Computed values

Q: What does PBE give for ordered Zr₀.₇₅Ti₀.₂₅O₂ (Amm2)?
A: The volume is 11 Å³/atom.

Task: estimate the PBEsol result for Al₅In (C2/m).
Answer: volume 18 Å³/atom

Task: estimate the BLYP result for ordered Cd₀.₇₅Zn₀.₂₅S₀.₇₅Se₀.₂₅ (P3m1).
Answer: volume 27 Å³/atom

Task: estimate the PBE result for ordered Zr₀.₅Hf₀.₅Se₂ (Cmmm).
Answer: volume 27 Å³/atom